We ran Boltzmann equation in r²SCAN+U, with O's mass set to 32 on MnPd$_{3}$O$_{6}$ (Cmmm) (temperature: 300, mass of: O, mass: 32.0) (remark: without scattering by spins) and found that its κ$_{lat}$,b(300 K) from r²SCAN+U BTE calculations with the mass of one atomic species changed is 13.48 W/m-K and its c-axis lattice thermal conductivity at 300 K from the Boltzmann transport equation in r2SCAN+U with the atomic mass of one element modified is 22.88 W/m-K.
We ran Boltzmann equation in r²SCAN+U, with Nb's mass set to 180.9 on MgNb$_{4}$VO$_{12}$ (P1) (temperature: 300, mass of: Nb, mass: 180.9) (remark: without scattering by spins) and found that its κ$_{lat}$,b(300 K) from r²SCAN+U BTE calculations with the mass of one atomic species changed is 7.13 W/m-K and its c-axis lattice thermal conductivity at 300 K from the Boltzmann transport equation in r2SCAN+U with the atomic mass of one element modified is 4.78 W/m-K.
We ran Boltzmann equation in r²SCAN+U, with Mo's mass set to 27 on MgMo$_{2}$O$_{4}$ (Fd-3m) (temperature: 300, mass of: Mo, mass: 27.0) (remark: without scattering by spins) and found that its κ$_{lat}$,b(300 K) from r²SCAN+U BTE calculations with the mass of one atomic species changed is 39.82 W/m-K and its c-axis lattice thermal conductivity at 300 K from the Boltzmann transport equation in r2SCAN+U with the atomic mass of one element modified is 39.82 W/m-K.
We ran Boltzmann equation in r²SCAN+U, with Bi's mass set to 70 on Bi2FeGaO6 (P1) (temperature: 300, mass of: Bi, mass: 70.0) (remark: without scattering by spins) and found that its κ$_{lat}$,b(300 K) from r²SCAN+U BTE calculations with the mass of one atomic species changed is 2.31 W/m-K and its c-axis lattice thermal conductivity at 300 K from the Boltzmann transport equation in r2SCAN+U with the atomic mass of one element modified is 2.25 W/m-K.
When BaCu(AsO$_{4}$)F (P2$_{1}$2$_{1}$2$_{1}$) (temperature: 300, mass of: As, mass: 31.0) is calculated with Boltzmann equation in r²SCAN+U, with As's mass set to 31 (remark: without scattering by spins), the κ$_{lat}$,b(300 K) from r²SCAN+U BTE calculations with the mass of one atomic species changed is 1.56 W/m-K and the c-axis lattice thermal conductivity at 300 K from the Boltzmann transport equation in r2SCAN+U with the atomic mass of one element modified is 1.52 W/m-K.
We ran Boltzmann equation in r²SCAN+U, with O's mass set to 4 on BaSrNiWO$_{6}$ (F-43m) (temperature: 300, mass of: O, mass: 4.0) (remark: without scattering by spins) and found that its κ$_{lat}$,b(300 K) from r²SCAN+U BTE calculations with the mass of one atomic species changed is 3.97 W/m-K and its c-axis lattice thermal conductivity at 300 K from the Boltzmann transport equation in r2SCAN+U with the atomic mass of one element modified is 3.97 W/m-K.
We ran Boltzmann equation in r²SCAN+U, with Cu's mass set to 300 on Sr$_{3}$CuMnO$_{6}$ (C2/c) (temperature: 300, mass of: Cu, mass: 300.0) (remark: without scattering by spins) and found that its κ$_{lat}$,b(300 K) from r²SCAN+U BTE calculations with the mass of one atomic species changed is 3.04 W/m-K and its c-axis lattice thermal conductivity at 300 K from the Boltzmann transport equation in r2SCAN+U with the atomic mass of one element modified is 4.63 W/m-K.
We ran Boltzmann equation in r²SCAN+U, with Fe's mass set to 24.3 on fayalite (Fe$_{2}$SiO$_{4}$) (temperature: 300, mass of: Fe, mass: 24.3) (remark: without scattering by spins) and found that its κ$_{lat}$,b(300 K) from r²SCAN+U BTE calculations with the mass of one atomic species changed is 6.51 W/m-K and its c-axis lattice thermal conductivity at 300 K from the Boltzmann transport equation in r2SCAN+U with the atomic mass of one element modified is 5.60 W/m-K.